Q: What does r2SCAN meta-GGA give for In15Nb2S3 in P-6m2?
A: The energy of formation is -0.3 eV/atom.

Q: What does r2SCAN meta-GGA give for CoFeMnAs in Cmcm?
A: The energy of formation is -0.2 eV/atom.

Task: estimate the r2SCAN meta-GGA result for Sn4NiMn4 in P63/mmc.
Answer: energy of formation -0.1 eV/atom

Task: estimate the r2SCAN meta-GGA result for SnMnNa3P3 in P-4m2.
Answer: energy of formation -0.5 eV/atom

Task: estimate the r2SCAN meta-GGA result for K3CoAs2 in C2/m.
Answer: energy of formation -0.3 eV/atom

Q: What does r2SCAN meta-GGA give for Be3H4F2 in P1?
A: The energy of formation is -1.2 eV/atom.

Q: What does r2SCAN+rVV10 give for CoTiO2(OH)3 in Cm?
A: The energy of formation is -1.8 eV/atom.

Q: What does r2SCAN+D4 give for NbI3Br in P-1?
A: The energy of formation is -0.7 eV/atom.

Q: What does r2SCAN meta-GGA give for Nb2CuNaS4 in P2/m?
A: The energy of formation is -1.2 eV/atom.

Q: What does DFT (PBE) give for BeP2O6 in I-42d?
A: The energy of formation is -2.3 eV/atom.

Q: What does r2SCAN meta-GGA give for Rb4C5O10 in P2/m?
A: The energy of formation is -1.6 eV/atom.

Task: estimate the DFT (PBE) result for CoWSi in Cmcm.
Answer: energy of formation -0.4 eV/atom

Task: estimate the r2SCAN meta-GGA result for FeAgOF2 in Imma.
Answer: energy of formation -1.7 eV/atom

Q: What does HSE06 hybrid DFT give for ZrThO4 in P2/c?
A: The energy of formation is -3.8 eV/atom.

Q: What does r2SCAN meta-GGA give for Pt2RhTi3Ge3 in Imm2?
A: The energy of formation is -0.9 eV/atom.

Q: What does r2SCAN+rVV10 give for In2Ag2GeSe6 in Cc?
A: The energy of formation is -0.5 eV/atom.

Q: What does r2SCAN+rVV10 give for ThAuTlTe3 in Cmcm?
A: The energy of formation is -0.9 eV/atom.

Task: estimate the r2SCAN meta-GGA result for GaZnRh4Co2 in R-3m.
Answer: energy of formation -0.3 eV/atom

Q: What does r2SCAN+rVV10 give for PtTl2I4Cl2 in P21/c?
A: The energy of formation is -0.6 eV/atom.

Task: estimate the r2SCAN meta-GGA result for Na2CdO2 in P21/c.
Answer: energy of formation -1.3 eV/atom

Task: estimate the DFT (PBE) result for Ba2IrC2 in Pnma.
Answer: energy of formation 0.1 eV/atom

Q: What does r2SCAN meta-GGA give for MgZrAs2 in R-3m?
A: The energy of formation is -1.0 eV/atom.

Q: What does DFT (PBE) give for MgLi2Si in F-43m?
A: The energy of formation is -0.2 eV/atom.

Q: What does r2SCAN meta-GGA give for SnPd2Th2 in Cmmm?
A: The energy of formation is -0.8 eV/atom.